First-principles data

iron aluminate spinel, neutral lithium interstitial, supercell of 28 atoms; GGA-PBE (remark: doubtful); mean density of states in a window of roughly ±0.4 eV centred on EF: 0.374 states/eV per atom
Sn4GeSeTe4 (space group Cm); GGA-PBEsol; unit-cell parameter a: 7.513 Å; cell length b: 4.338 Å; lattice parameter c: 18.04 Å
LiVO2 (space group R-3m), (11-20) facet, slab thickness = 5.5 Å; r²SCAN; mean density of states in a window of roughly ±0.2 eV centred on EF: 0.085 states/eV per atom
Ag4GeCS6 (space group Cm), (010) facet, slab thickness = 17.7 Å; r²SCAN; E_vac − E_VBM: 5.73 eV
MoGeSi (space group I4mm), (110) surface, 11.4 Å film; DFT-LDA; mean density of states in a window of roughly ±0.2 eV centred on EF: 0.540 states/eV per atom
alumotantite (aluminum tantalate); HSE06@PBE; computed largest energy gap near the Fermi level: 5.301 eV; computed electronic gap between occupied and empty levels: 5.301 eV
MoCrAl (space group I4mm), neutral C interstitial, 27-atom cell, from the pure elements; r²SCAN (remark: doubtful: it includes the strain energy of another functional's geometry); energy of formation: 0.03 eV
W2Se3S (space group Cm); HSE06@PBE; computed minimum direct energy gap: 1.789 eV
BiSbTe3 (space group C2/m), sheet, 2 layers; PET-MAD-S 1.6+D3(BJ) (machine-learned potential); cleavage energy: 0.34 J m-2
ZnHgTe2 (space group R3m), (11-20) surface, 6.8 Å film; r2SCAN+rVV10; E_vac − E_VBM: 5.27 eV
CsK3Ag4Ti2Te8 (space group Amm2); r²SCAN; V/N: 34.3 Å^3/atom
hafnium titanate (space group P21/m), neutral vacancy on the hafnium sublattice, 24-atom cell, chemical potentials of the pure elements; r²SCAN; energy of formation: 16.86 eV